Calculated properties

BaRh2Sb2 in P4/nmm, no. 129
functional: r2SCAN+rVV10
formation energy per atom: -0.8 eV atom⁻¹

IrSiTe in Pbca, no. 61
functional: r²SCAN
crystallographic density Dx: 10.04 g/cc
energy above the convex hull of competing phases: -37 meV per atom
E_coh: 5.24 eV atom⁻¹

KZr2NiIr3PdAl2SbAs in P3m1
functional: r²SCAN
formation energy per atom: -0.8 eV atom⁻¹

LiVO2(OH)2 (221) in P1, no. 1
functional: r2SCAN+rVV10
surface energy σ: 0.4 J/m²

Ba6PbGe14Si9O54 in Pm, no. 6
functional: r²SCAN
formation energy per atom: -2.4 eV atom⁻¹

Ga2TaSbO8 in Imm2, no. 44
functional: HSE06 with spin-orbit coupling where it matters, at 300 K
electron density-of-states effective mass (HSE06): 0.43 m0

Ta7Sn2H in I4/mmm, no. 139
functional: r²SCAN
cell volume per atom: 17 Å3/atom

Na3LiDy4Cu24O32 in Im-3, no. 204
functional: r2SCAN+U
formation energy per atom: -1.4 eV atom⁻¹

PdS2 (101) in P-1, no. 2
functional: r2SCAN+rVV10
remark: may be polar
surface energy σ: 0.7 J/m²

ZnSiP2 in Pna2_1, no. 33
functional: HSE
computed band gap: 2.2 eV
experiment: ZnSiP2 (I-42d): band gap 2.14 eV (124 K, pseudodirect or indirect, weak, E perpendicular to c, possibly defect-related, absorption)

KHf5Ta3Sb4S24 in P312, no. 149
functional: r²SCAN
crystallographic density Dx: 4.17 g/cc
energy above the convex hull of competing phases: 23 meV per atom
E_coh: 4.89 eV atom⁻¹

Cs3K(SO4)Te in P2_1/m, no. 11
functional: HSE
computed Eg^dir: 3.35 eV
crystallographic density Dx: 3.84 g/cc
energy above the convex hull of competing phases: 15 meV per atom

HfGa7Sb8 in F-43m, no. 216
functional: r2SCAN+rVV10
compression modulus: 52 GPa

Mg8MoCd8Sn15As31Se in P1, no. 1
functional: r2SCAN+rVV10
remark: the magnetic order is undecided
net spin moment: 0.0 μB/atom

Zr24Ti8InPb18C16As in P3m1, no. 156
functional: r²SCAN
cell volume per atom: 19 Å3/atom

La6N5F in P3112
functional: r²SCAN
cell volume per atom: 18 Å3/atom

Zn3ScN3 in P-3m1, (0001) surface
functional: r²SCAN
surface energy σ: 0.4 J/m²

Mg2TaBO6 in Pnma, no. 62
functional: HSE
computed band gap: 5.9 eV

IrSi5P3 in P1
functional: r²SCAN
net spin moment: 0.0 μB/atom

B25C6N25 in P-6m2, no. 187
functional: HSE
crystallographic density Dx: 1.90 g/cc
energy above the convex hull of competing phases: 2 meV per atom

Sr3Rh2 in R-3, no. 148
functional: r²SCAN
largest site-resolved magnetic moment: 0.14 Bohr magnetons
magnetic polarization J: 0.03 T
spin polarization ratio at the Fermi energy (absolute value): 24 %
min(E_non-FM) − EFM: 7 meV per magnetic atom

BaZnAl4Si2 in P4/mmm, no. 123
functional: GGA-PBEsol
net spin moment: 0.0 μB/atom

Ti5Sn4 in P6_3/mcm, no. 193
functional: r²SCAN
remark: the magnetic order is undecided
net spin moment: 0.1 μB/atom

VGaAl2 in I4/mmm, no. 139
functional: r2SCAN+rVV10
compression modulus: 131 GPa